Task: estimate the MACE-MPA-0 (machine-learned potential) result for Zr on the Ni site (14-fold site) in Ni2Ge (space group P63/mmc, hexagonal) (substituted fraction x = 1/24).
Answer: energy of substitution -0.36 eV

Task: estimate the vdW-DF-C09 result for a neutral Au-on-Zr antisite defect in GaAuZr4 (space group P4/mcc, tetragonal) (pure-element reservoirs, 24-atom supercell) (remark: doubtful: it includes the strain energy of another functional's geometry).
Answer: formation energy 0.18 eV

Q: What does PBEsol give for Tl2GeF6 (11-20) (space group P-3m1, trigonal) (5.8 Å thick layer)?
A: The calculated band gap is 4.79 eV.

Q: What does r²SCAN+rVV10 give for ordered Sn0.625Ge0.375O (space group Pmm2, orthorhombic)?
A: The ΔHf is -1.34 eV per atom.